Relaxed structures from a DFT study of these cases:
- an O vacancy with added H near the interface of orthorhombic Hf0.5Zr0.5O2(100) on amorphous SiO2
- an O vacancy near the interface of orthorhombic Hf0.5Zr0.5O2(100) on amorphous SiO2

They can include metastable forms and reference structures, such as a clean host or a free molecule. Learned potentials proposed many of the starting structures, and made any amorphous part.

A periodic cell (HHf25O173Si37Zr25, charge +3), relaxed in r2SCAN:
261
Lattice="11.3069 0 0 0.0483 11.343 0 0 0 25.8547" pbc="T T T"
O 11.141 10.273 0.018
O 2.851 5.995 0.097
O 6.683 1.083 0.189
O 4.935 7.653 0.206
O 7.248 8.84 0.239
O 9.265 1.902 0.316
O 0.325 6.766 0.26
O 2.408 10.894 0.338
O 4.821 4.087 0.41
Zr 2.402 1.825 0.917
Zr 9.094 4.119 0.929
Hf 1.078 4.964 0.882
Hf 3.523 9.258 0.953
Zr 11.259 8.588 1.134
Zr 4.611 5.836 1.236
Zr 6.791 10.683 1.241
Hf 10.439 0.602 1.409
Hf 5.883 2.773 1.366
Hf 8.204 7.386 1.351
O 8.762 10.737 1.734
O 4.221 1.589 1.78
O 10.901 3.705 1.824
O 6.565 6.181 1.836
O 1.837 8.434 1.828
O 7.667 3.323 2.443
O 2.011 3.399 2.445
O 5.289 10.087 2.386
O 0.9 1.09 2.451
O 9.875 7.929 2.518
O 3.173 5.584 2.611
O 8.872 5.61 2.575
O 4.133 7.922 2.652
O 11.018 10.223 2.664
O 6.455 1.025 2.763
O 0.674 6.155 2.917
O 5.266 4.026 3.022
O 7.454 8.66 2.959
O 2.975 10.742 3.033
O 9.768 1.615 3.111
Zr 4.557 0.5 3.587
Zr 0.235 2.854 3.58
Zr 7.037 5.118 3.616
Zr 2.377 7.33 3.553
Zr 9.229 9.709 3.663
Hf 5.619 8.596 3.93
Hf 1.225 10.894 3.948
Hf 7.928 1.821 3.998
Hf 3.404 4.081 3.968
Hf 10.276 6.318 3.972
O 3.486 1.996 4.469
O 10.318 4.263 4.511
O 5.8 6.53 4.472
O 1.232 8.805 4.481
O 8.07 11.105 4.517
O 0.498 1.29 5.039
O 9.558 8.108 5.034
O 5.046 10.343 5.022
O 7.281 3.573 5.067
O 2.742 5.82 5.083
O 1.658 3.564 5.225
O 8.437 5.855 5.227
O 3.962 8.083 5.325
O 10.684 10.403 5.253
O 6.186 1.312 5.382
O 4.671 4.268 5.736
O 0.159 6.543 5.707
O 6.954 8.826 5.674
O 2.457 11.089 5.726
O 9.156 2.04 5.759
Zr 2.305 1.806 6.242
Zr 4.577 6.317 6.235
Zr 0.043 8.665 6.212
Zr 9.099 4.102 6.257
Zr 6.852 10.88 6.26
Hf 10.363 0.654 6.572
Hf 1.343 5.15 6.577
Hf 8.122 7.46 6.56
Hf 3.644 9.691 6.599
Hf 5.874 2.895 6.652
O 1.901 8.554 7.093
O 4.117 1.826 7.201
O 10.944 3.995 7.157
O 6.403 6.311 7.161
O 8.671 10.873 7.162
O 0.808 1.19 7.632
O 9.874 8.009 7.635
O 5.386 10.263 7.649
O 7.617 3.489 7.727
O 3.113 5.687 7.671
O 11.034 10.264 7.838
O 1.998 3.434 7.939
O 8.796 5.736 7.858
O 6.471 1.249 8.058
O 4.197 8.078 8.075
O 0.726 6.292 8.328
O 9.766 1.796 8.418
O 7.498 8.593 8.376
O 3.03 10.892 8.358
O 5.257 4.052 8.514
Zr 2.358 7.468 8.793
Zr 4.672 0.66 8.911
Zr 0.153 2.941 8.913
Zr 6.973 5.287 8.882
Zr 9.212 9.803 8.887
Hf 1.179 10.962 9.137
Hf 3.406 4.106 9.247
Hf 10.188 6.541 9.166
Hf 7.962 1.93 9.334
Hf 5.716 8.768 9.335
O 1.234 8.889 9.651
O 10.435 4.504 9.841
O 5.674 6.633 9.814
O 8.173 11.268 9.859
O 3.617 2.08 10.021
O 0.626 1.35 10.211
O 5.26 10.571 10.235
O 2.86 5.915 10.286
O 9.651 8.235 10.263
O 7.397 3.772 10.376
O 8.436 6.07 10.429
O 10.69 10.554 10.431
O 1.655 3.667 10.572
O 6.384 1.504 10.885
O 0.133 6.671 11.039
O 7.098 8.955 11.026
O 2.249 10.991 11.042
O 9.332 2.313 11.087
O 4.233 8.411 11.113
Zr 9.159 4.364 11.441
Zr 2.252 1.667 11.536
O 4.663 4.286 11.46
Zr 4.54 6.495 11.512
Zr 0.155 8.837 11.453
Hf 1.292 5.288 11.699
Zr 6.903 10.901 11.653
Hf 10.243 0.634 11.82
Hf 8.292 7.591 11.931
Hf 6.203 3.118 12.035
O 6.421 6.338 12.308
O 1.848 8.564 12.296
H 3.703 3.792 12.423
Hf 3.328 9.869 12.38
O 8.512 0.069 12.555
O 10.952 4.232 12.598
O 0.529 1.851 12.756
O 2.703 6.101 12.918
O 9.921 8.362 12.894
O 2.929 3.348 12.958
O 8.919 5.86 13.008
O 3.28 0.65 13.058
O 11.061 10.505 13.06
O 5.411 10.703 13.132
O 7.803 3.723 13.219
O 5.45 2.027 13.458
Si 0.054 3.095 13.704
O 7.295 8.182 13.697
Si 4.701 0.66 13.9
Si 6.324 6.951 13.853
O 4.699 7.145 13.945
Si 10.427 9.393 14.089
Si 8.182 5.009 14.205
O 2.963 9.666 14.338
Si 3.291 6.427 14.426
O 1.125 3.983 14.531
Si 2.699 3.658 14.597
O 10.354 2.363 14.7
O 6.826 5.726 14.779
O 0.401 8.709 14.778
O 3.551 4.952 15.035
O 9.26 9.663 15.156
Si 1.934 8.895 15.298
O 2.474 7.343 15.418
O 4.662 0.623 15.524
O 2.87 2.387 15.514
O 9.162 4.882 15.456
O 0.219 0.246 15.919
Si 10.755 1.654 16.137
O 9.535 7.37 16.393
Si 4.087 1.844 16.453
O 5.077 3.126 16.555
Si 9.21 8.953 16.644
O 1.767 9.597 16.747
O 9.346 1.34 16.823
Si 9.546 5.803 16.778
O 0.348 2.682 17.014
Si 0.501 10.527 17.161
O 10.947 5.176 17.261
O 7.496 3.085 17.393
O 7.769 9.127 17.396
O 10.452 9.652 17.424
Si 6.02 3.576 17.798
O 3.589 1.45 17.936
Si 8.644 2.162 18.025
O 8.569 5.544 18
Si 11.129 3.786 18.098
O 6.047 5.161 18.156
O 0.752 0.086 18.465
O 9.773 3.114 18.707
Si 7.068 8.88 18.879
O 7.976 1.064 18.974
Si 7.328 5.789 18.98
O 5.52 2.741 19.081
O 5.454 8.993 19.154
O 0.824 4.143 19.298
O 7.355 7.355 19.278
Si 4.221 1.839 19.404
O 1.256 6.808 19.609
O 0.663 9.361 19.916
O 7.776 9.915 19.884
Si 0.326 10.926 19.939
O 4.683 0.494 20.138
O 10.068 11.149 20.062
Si 8.493 11.336 20.087
Si 1.197 5.342 20.314
O 7.491 5.007 20.377
O 3.103 8.581 20.398
O 3.282 2.631 20.47
Si 1.543 8.155 20.481
Si 4.701 8.713 20.591
O 2.667 5.103 20.919
O 0.991 0.405 21.111
O 5.101 4.333 21.219
O 5.261 7.377 21.326
O 8.057 0.632 21.488
Si 3.586 3.908 21.455
O 0.186 5.43 21.59
Si 4.676 0.098 21.716
Si 6.624 4.548 21.665
O 5.055 9.87 21.676
O 0.975 7.898 21.985
O 7.258 3.156 22.168
O 3.253 0.339 22.387
Si 1.686 0.618 22.536
O 5.726 1.007 22.547
Si 7.235 1.576 22.46
Si 0.421 6.563 22.737
O 6.557 5.694 22.822
Si 5.518 6.945 22.865
O 1.41 2.105 23.124
O 3.38 3.691 23.056
O 4.126 6.626 23.626
O 10.381 6.703 23.622
O 1.177 10.905 23.65
O 6.209 8.152 23.733
O 8.055 1.397 23.845
O 1.606 6.198 23.77
Si 2.504 2.832 24.106
Si 2.824 6.907 24.576
O 3.298 1.718 24.961
O 2.666 8.442 25.09
Si 10.171 6.421 25.213
Si 5.883 8.66 25.206
Si 1.095 11.095 25.229
Si 7.884 1.918 25.317
O 1.847 3.562 25.467
O 10.661 4.773 25.499
O 5.202 10.089 25.584
O 7.39 3.42 25.672
O 0.56 1.219 25.774
O 8.62 5.886 25.794
O 9.662 7.968 25.806

A periodic cell (HHf25O173Si37Zr25, charge +3), relaxed in r2SCAN:
261
Lattice="11.3069 0 0 0.0483 11.343 0 0 0 25.8547" pbc="T T T"
O 11.136 10.271 0.015
O 2.85 5.992 0.09
O 6.679 1.077 0.2
O 4.933 7.651 0.202
O 7.244 8.837 0.233
O 9.26 1.894 0.306
O 0.321 6.761 0.257
O 2.404 10.89 0.335
O 4.817 4.08 0.41
Zr 2.399 1.82 0.913
Zr 9.091 4.112 0.921
Hf 1.077 4.96 0.877
Hf 3.519 9.254 0.95
Zr 11.255 8.585 1.129
Zr 4.609 5.832 1.229
Zr 6.788 10.674 1.244
Hf 8.199 7.381 1.344
Hf 10.434 0.599 1.405
Hf 5.878 2.766 1.369
O 8.76 10.733 1.732
O 4.217 1.581 1.779
O 10.898 3.697 1.816
O 6.563 6.177 1.833
O 1.833 8.427 1.823
O 0.896 1.085 2.448
O 7.666 3.315 2.442
O 2.009 3.392 2.438
O 5.283 10.078 2.383
O 9.871 7.923 2.513
O 3.168 5.576 2.599
O 8.869 5.604 2.567
O 4.128 7.915 2.651
O 11.015 10.218 2.661
O 6.447 1.018 2.774
O 0.67 6.149 2.912
O 5.266 4.021 3.02
O 7.45 8.66 2.952
O 2.969 10.734 3.024
O 9.763 1.609 3.109
Zr 2.37 7.323 3.546
Zr 4.547 0.488 3.583
Zr 0.229 2.85 3.574
Zr 7.039 5.109 3.61
Zr 9.227 9.704 3.658
Hf 5.616 8.588 3.926
Hf 1.22 10.889 3.945
Hf 7.925 1.813 4.003
Hf 3.402 4.075 3.957
Hf 10.271 6.314 3.965
O 3.489 1.991 4.466
O 10.313 4.261 4.504
O 5.8 6.521 4.466
O 1.233 8.801 4.477
O 8.072 11.098 4.517
O 0.497 1.285 5.037
O 9.558 8.105 5.031
O 5.047 10.335 5.016
O 7.277 3.568 5.068
O 2.745 5.813 5.07
O 1.653 3.56 5.203
O 8.435 5.852 5.222
O 3.97 8.073 5.332
O 10.684 10.401 5.254
O 6.199 1.302 5.408
O 4.672 4.258 5.735
O 0.157 6.544 5.697
O 6.957 8.817 5.667
O 2.461 11.084 5.719
O 9.158 2.037 5.759
Zr 2.301 1.803 6.229
Zr 4.59 6.302 6.225
Zr 0.043 8.664 6.21
Zr 9.094 4.099 6.255
Zr 6.857 10.86 6.26
Hf 10.361 0.65 6.576
Hf 1.337 5.147 6.552
Hf 8.13 7.456 6.559
Hf 3.642 9.682 6.598
Hf 5.879 2.888 6.665
O 10.94 3.991 7.139
O 1.901 8.539 7.088
O 4.11 1.838 7.203
O 6.406 6.319 7.165
O 8.671 10.873 7.17
O 0.807 1.186 7.633
O 9.884 8.002 7.635
O 5.383 10.263 7.641
O 7.62 3.49 7.737
O 3.108 5.686 7.651
O 11.039 10.262 7.844
O 1.993 3.427 7.887
O 8.797 5.74 7.853
O 6.451 1.267 8.107
O 4.191 8.086 8.099
O 0.731 6.271 8.322
O 3.022 10.888 8.347
O 9.76 1.792 8.423
O 7.508 8.605 8.366
O 5.26 4.076 8.516
Zr 2.352 7.458 8.789
Zr 4.639 0.661 8.912
Zr 0.151 2.937 8.894
Zr 6.981 5.289 8.889
Zr 9.225 9.8 8.895
Hf 3.386 4.108 9.18
Hf 10.199 6.526 9.164
Hf 1.18 10.971 9.155
Hf 5.733 8.785 9.325
Hf 7.963 1.927 9.36
O 1.257 8.89 9.655
O 10.402 4.482 9.81
O 5.692 6.65 9.824
O 8.199 11.267 9.878
O 3.631 2.111 10.018
O 0.619 1.363 10.218
O 5.305 10.594 10.222
O 2.919 5.901 10.284
O 9.672 8.219 10.26
O 7.382 3.781 10.402
O 8.447 6.067 10.429
O 10.711 10.538 10.439
O 1.64 3.689 10.493
O 6.443 1.496 10.972
O 0.18 6.636 11.042
O 7.118 8.944 11.018
O 2.286 11.031 11.032
O 9.319 2.307 11.106
O 4.274 8.463 11.148
Zr 9.18 4.36 11.437
O 4.702 4.274 11.538
Zr 4.552 6.565 11.516
Zr 0.169 8.812 11.456
Zr 2.251 1.721 11.551
Hf 1.346 5.247 11.723
Zr 6.922 10.878 11.679
Hf 10.25 0.624 11.825
Hf 8.306 7.582 11.93
Hf 6.282 3.087 12.118
H 3.927 3.933 12.131
O 6.428 6.324 12.315
O 1.869 8.595 12.292
Hf 3.329 9.914 12.395
O 8.527 0.047 12.578
O 10.974 4.215 12.58
O 0.505 1.833 12.763
O 2.802 3.404 12.876
O 2.745 6.162 12.894
O 9.935 8.349 12.895
O 8.938 5.853 13.004
O 3.28 0.684 13.07
O 11.074 10.492 13.058
O 5.412 10.736 13.146
O 7.87 3.699 13.265
O 5.434 2.062 13.515
Si 0.053 3.091 13.714
O 7.315 8.176 13.692
Si 4.689 0.681 13.929
Si 6.349 6.941 13.862
O 4.733 7.156 13.976
Si 10.44 9.383 14.089
Si 8.229 5.011 14.224
O 2.964 9.689 14.348
Si 3.316 6.433 14.422
Si 2.672 3.661 14.509
O 1.089 3.996 14.568
O 10.344 2.361 14.707
O 6.865 5.72 14.787
O 0.414 8.699 14.778
O 3.543 4.94 14.983
O 9.272 9.658 15.155
Si 1.944 8.896 15.302
O 2.882 2.399 15.445
O 2.497 7.349 15.415
O 9.215 4.897 15.467
O 4.652 0.63 15.551
O 0.223 0.254 15.924
Si 10.752 1.658 16.143
Si 4.062 1.88 16.436
O 9.556 7.378 16.412
O 5.067 3.151 16.55
Si 9.221 8.96 16.648
O 9.344 1.341 16.832
Si 9.57 5.814 16.798
O 1.77 9.596 16.751
O 0.343 2.683 17.024
Si 0.51 10.534 17.163
O 10.963 5.189 17.303
O 7.488 3.09 17.392
O 7.776 9.133 17.393
O 10.457 9.665 17.428
Si 6.011 3.583 17.796
O 3.541 1.505 17.917
Si 8.637 2.169 18.028
O 8.563 5.545 17.993
Si 11.133 3.783 18.114
O 6.044 5.166 18.162
O 0.767 0.086 18.47
O 9.767 3.12 18.713
Si 7.069 8.884 18.873
O 7.964 1.076 18.978
Si 7.328 5.794 18.979
O 5.503 2.742 19.072
O 5.453 8.988 19.139
O 0.831 4.126 19.317
O 7.363 7.361 19.276
Si 4.19 1.855 19.386
O 1.25 6.802 19.608
O 0.654 9.358 19.921
O 7.765 9.924 19.881
Si 0.323 10.925 19.936
O 10.063 11.151 20.039
Si 8.442 -0.001 20.082
O 4.632 0.491 20.101
Si 1.199 5.338 20.318
O 7.493 5.013 20.377
O 3.099 8.579 20.386
O 3.271 2.642 20.473
Si 1.54 8.152 20.477
Si 4.697 8.714 20.575
O 2.671 5.115 20.928
O 0.976 0.405 21.114
O 5.105 4.331 21.221
O 5.258 7.382 21.318
O 8.072 0.637 21.489
Si 3.587 3.915 21.458
O 0.185 5.426 21.591
Si 4.66 0.104 21.681
Si 6.627 4.553 21.664
O 5.053 9.88 21.65
O 0.979 7.894 21.984
O 7.268 3.164 22.168
O 3.247 0.336 22.379
Si 7.23 1.581 22.445
Si 1.681 0.617 22.533
O 5.715 1.026 22.493
Si 0.419 6.561 22.735
O 6.556 5.701 22.819
Si 5.514 6.95 22.857
O 1.41 2.104 23.123
O 3.381 3.693 23.058
O 4.122 6.629 23.618
O 10.378 6.703 23.618
O 1.174 10.903 23.647
O 6.201 8.159 23.725
O 8.024 1.385 23.844
O 1.602 6.195 23.771
Si 2.505 2.83 24.104
Si 2.821 6.906 24.57
O 3.298 1.715 24.958
O 2.663 8.44 25.086
Si 10.167 6.416 25.208
Si 5.878 8.66 25.201
Si 1.091 11.092 25.225
Si 7.873 1.911 25.315
O 1.845 3.558 25.464
O 10.658 4.769 25.493
O 5.198 10.088 25.585
O 7.383 3.414 25.672
O 0.556 1.216 25.771
O 8.617 5.88 25.788
O 9.658 7.964 25.802

A periodic cell (HHf25O173Si37Zr25, charge +3), relaxed in r2SCAN:
261
Lattice="11.3069 0 0 0.0483 11.343 0 0 0 25.8547" pbc="T T T"
O 11.158 10.273 0.019
O 2.86 5.994 0.104
O 6.694 1.079 0.201
O 4.944 7.654 0.205
O 7.258 8.837 0.235
O 9.278 1.895 0.312
O 0.333 6.764 0.264
O 2.424 10.896 0.34
O 4.833 4.084 0.408
Zr 2.419 1.826 0.914
Zr 9.105 4.116 0.927
Hf 1.087 4.96 0.882
Hf 3.536 9.26 0.961
Zr 11.274 8.588 1.135
Zr 4.626 5.834 1.234
Zr 6.808 10.678 1.248
Hf 10.456 0.601 1.41
Hf 5.896 2.771 1.369
Hf 8.217 7.387 1.351
O 8.781 10.734 1.736
O 4.235 1.586 1.781
O 10.912 3.701 1.823
O 6.579 6.182 1.834
O 1.849 8.433 1.833
O 7.684 3.32 2.441
O 2.026 3.402 2.435
O 5.303 10.086 2.389
O 0.92 1.09 2.453
O 9.891 7.927 2.519
O 3.195 5.587 2.615
O 8.886 5.61 2.573
O 4.147 7.926 2.654
O 11.036 10.223 2.67
O 6.471 1.021 2.768
O 0.692 6.15 2.918
O 5.284 4.025 3.018
O 7.47 8.666 2.955
O 2.991 10.738 3.037
O 9.786 1.612 3.112
Zr 4.574 0.498 3.591
Zr 0.254 2.853 3.579
Zr 7.054 5.116 3.613
Zr 2.393 7.331 3.555
Zr 9.249 9.707 3.666
Hf 5.635 8.596 3.931
Hf 7.948 1.815 3.999
Hf 3.421 4.082 3.965
Hf 10.294 6.315 3.972
Hf 1.243 10.894 3.956
O 3.502 1.998 4.468
O 10.33 4.259 4.505
O 5.819 6.531 4.468
O 1.253 8.805 4.487
O 8.094 11.102 4.522
O 0.517 1.293 5.048
O 9.577 8.106 5.036
O 5.065 10.341 5.023
O 7.3 3.568 5.062
O 2.762 5.822 5.085
O 1.671 3.571 5.211
O 8.454 5.854 5.226
O 3.98 8.082 5.327
O 10.705 10.4 5.266
O 6.208 1.302 5.379
O 4.69 4.265 5.721
O 0.178 6.541 5.705
O 6.976 8.826 5.673
O 2.475 11.092 5.732
O 9.178 2.034 5.761
Zr 2.326 1.818 6.244
Zr 4.601 6.316 6.232
Zr 0.064 8.658 6.219
Zr 9.115 4.1 6.25
Zr 6.871 10.877 6.264
Hf 10.386 0.651 6.581
Hf 5.895 2.891 6.643
Hf 1.373 5.153 6.577
Hf 8.147 7.462 6.561
Hf 3.657 9.691 6.6
O 10.963 4 7.148
O 1.913 8.555 7.103
O 4.143 1.804 7.193
O 6.428 6.322 7.154
O 8.695 10.868 7.173
O 0.834 1.186 7.647
O 9.898 8.005 7.646
O 5.399 10.263 7.643
O 7.647 3.478 7.718
O 3.137 5.699 7.671
O 2.033 3.433 7.902
O 8.81 5.737 7.858
O 11.067 10.267 7.862
O 6.492 1.24 8.063
O 4.212 8.077 8.065
O 0.742 6.295 8.333
O 9.788 1.782 8.423
O 5.287 4.059 8.435
O 7.524 8.607 8.371
O 3.043 10.882 8.375
Zr 2.377 7.477 8.805
Zr 4.684 0.662 8.917
Zr 0.183 2.948 8.88
Zr 6.991 5.282 8.873
Zr 9.242 9.793 8.885
Hf 3.466 4.132 9.235
Hf 10.208 6.505 9.18
Hf 1.207 10.971 9.172
Hf 7.985 1.926 9.33
Hf 5.735 8.761 9.315
O 1.282 8.912 9.695
O 10.396 4.464 9.822
O 5.71 6.656 9.793
O 8.197 11.259 9.886
O 3.627 2.095 10.005
O 0.634 1.36 10.237
O 5.277 10.553 10.225
O 2.839 5.917 10.27
O 9.658 8.209 10.265
O 7.408 3.752 10.353
O 8.436 6.048 10.442
O 1.626 3.67 10.475
O 10.721 10.531 10.455
O 6.364 1.506 10.874
O 7.096 8.944 11.036
O 9.314 2.282 11.112
O 0.147 6.617 11.07
O 4.203 8.38 11.064
O 2.391 11.099 11.105
O 4.707 4.348 11.158
Zr 2.226 1.823 11.517
Zr 9.158 4.33 11.454
Zr 4.545 6.442 11.478
Zr 0.124 8.78 11.458
Zr 6.911 10.904 11.626
Hf 1.35 5.219 11.723
Hf 10.226 0.609 11.842
Hf 6.104 3.168 11.947
Hf 8.274 7.558 11.934
O 6.396 6.292 12.329
O 1.835 8.567 12.297
Hf 3.33 9.797 12.323
O 8.492 0.038 12.587
O 10.965 4.183 12.591
O 0.484 1.786 12.796
O 2.655 3.413 12.874
O 2.726 6.161 12.883
O 9.897 8.324 12.904
O 8.9 5.819 13.021
O 11.048 10.463 13.07
O 5.306 10.806 13.08
O 7.703 3.715 13.199
O 3.091 0.693 13.38
O 5.25 2.099 13.362
Si 0.032 3.066 13.733
O 7.273 8.169 13.685
Si 6.304 6.939 13.865
Si 4.707 0.718 13.964
O 4.694 7.175 13.975
H 2.433 0.474 14.063
Si 10.405 9.356 14.094
Si 8.13 4.974 14.206
O 2.914 9.694 14.318
Si 3.291 6.424 14.407
Si 2.616 3.662 14.497
O 10.3 2.333 14.71
O 1.029 3.952 14.654
O 6.801 5.724 14.801
O 0.382 8.673 14.781
O 3.503 4.932 14.969
O 9.244 9.64 15.164
Si 1.917 8.876 15.284
O 2.9 2.403 15.442
O 2.474 7.339 15.404
O 9.108 4.843 15.464
O 4.747 0.706 15.575
O 0.209 0.237 15.916
Si 10.72 1.636 16.146
O 9.526 7.342 16.378
Si 4.09 1.947 16.453
O 5.059 3.235 16.568
Si 9.21 8.924 16.649
O 1.768 9.592 16.728
O 9.319 1.315 16.847
Si 9.528 5.774 16.768
O 0.324 2.641 17.035
O 10.933 5.145 17.238
Si 0.5 10.511 17.157
O 7.48 3.102 17.389
O 7.778 9.104 17.413
O 10.46 9.624 17.417
Si 6.021 3.628 17.816
O 3.563 1.531 17.917
Si 8.617 2.168 18.032
O 8.581 5.553 18.024
Si 11.116 3.77 18.096
O 6.064 5.204 18.197
O 0.771 0.062 18.461
O 9.753 3.114 18.711
Si 7.075 8.876 18.897
O 7.929 1.091 18.989
Si 7.356 5.808 19.02
O 5.512 2.771 19.081
O 5.455 8.957 19.139
O 0.811 4.139 19.295
O 7.404 7.37 19.339
Si 4.209 1.871 19.394
O 1.23 6.804 19.604
O 0.638 9.356 19.936
O 7.744 9.945 19.892
Si 0.314 10.923 19.933
O 10.053 11.16 19.995
Si 8.433 0.014 20.081
O 4.658 0.503 20.095
Si 1.189 5.338 20.309
O 7.51 5.005 20.406
O 3.091 8.57 20.371
O 3.279 2.646 20.476
Si 1.531 8.148 20.477
Si 4.689 8.698 20.573
O 2.668 5.115 20.904
O 0.955 0.406 21.116
O 5.106 4.344 21.229
O 5.248 7.373 21.327
O 8.102 0.655 21.496
Si 3.586 3.926 21.457
O 0.192 5.418 21.596
O 5.041 9.874 21.637
Si 4.666 0.101 21.673
Si 6.627 4.553 21.686
O 0.987 7.885 21.988
O 7.253 3.16 22.195
O 3.246 0.345 22.352
Si 1.681 0.62 22.528
O 5.731 1 22.496
Si 7.239 1.574 22.458
Si 0.429 6.553 22.742
O 6.557 5.704 22.835
Si 5.514 6.953 22.868
O 1.412 2.107 23.119
O 3.373 3.706 23.055
O 4.125 6.63 23.631
O 10.387 6.701 23.623
O 6.202 8.168 23.726
O 1.193 10.906 23.65
O 1.611 6.193 23.78
O 8.039 1.377 23.852
Si 2.506 2.834 24.102
Si 2.826 6.908 24.584
O 3.305 1.719 24.95
O 2.668 8.442 25.098
Si 10.18 6.42 25.215
Si 5.889 8.664 25.207
Si 1.112 11.095 25.229
Si 7.892 1.911 25.322
O 1.855 3.56 25.465
O 10.672 4.771 25.498
O 5.211 10.091 25.592
O 7.402 3.415 25.672
O 0.575 1.219 25.775
O 8.631 5.885 25.795
O 9.674 7.969 25.807
